* TaWCo₆ (P6̄m2, hexagonal), spins antiparallel between neighbouring (0001) planes: DFT-PBE net spin moment 0.0 μB per atom
* Ag₂PbGeTe₄ (Ama2, orthorhombic), -1.6% (001) biaxial strain: DFT-PBEsol strain energy Es 2.243 meV per atom, average of the two in-plane principal stresses (tension taken as positive) -0.719 GPa
* Ge₄S₂SeTe (Pm, monoclinic), +2% strain along the [100] axis, no transverse cell relaxation: rev-vdW-DF2 mean NN distance 2.507 Å, smallest first-neighbour distance of selenium 2.602 Å, longest Se bond length in the first coordination shell 2.617 Å
* Ga₄SbAs₃ (P4̄3m, cubic): PBE+D3 ΔHf -0.3 eV atom⁻¹
* Ba₄GeBr₄ (P4̄3m, cubic): DFT (LDA) atomic volume 44 A^3/atom
* Si₅C₃Ge₂ (P3m1, trigonal): PET-MAD-S 1.6 (machine-learned potential) ΔHf 0.2 eV atom⁻¹
* AuBr, ultrathin sheet, uniaxial ΔL/L0 = +3% along the in-plane direction orthogonal to a shortest lattice vector: HSEsol CBM depth below vacuum 3.1 eV
* Al₃GaO₆ (R3, rhombohedral), -1% (0001) biaxial strain: DFT-PBEsol atomic volume 9 A^3/atom
* Pb₃ZrTi₂O₉ (Pm, monoclinic): DFT-PBEsol atomic volume 13 A^3/atom
* 4H-SiC, ε_[0001] = -3%, uniaxial: DFT-PBEsol length of lattice vector a 3.088 Å, lattice constant c 9.774 Å, density 3.300 g/cm3, mean NN distance 1.856 Å, smallest first-neighbour distance of silicon 1.854 Å, longest Si bond length in the first coordination shell 1.879 Å; vs expt.: unstrained SiC (4H, P63mc): a = 3.08 Å (may contain about 1 at% Al, X-ray diffraction), density = 3.2 g/cm³
* Hf₃MoC₄ (R3̄m, rhombohedral), (0001)-plane biaxial strain: +2.25%, cell clamped out of plane: DFT-PBEsol DOS near EF (about ±0.2 eV) 0.218 states/eV per atom, average of the two in-plane principal stresses (tension taken as positive) 13.64 GPa
* NaCoGe₂O₆ (C222, orthorhombic): PBE+U net spin moment 0.0 μB per atom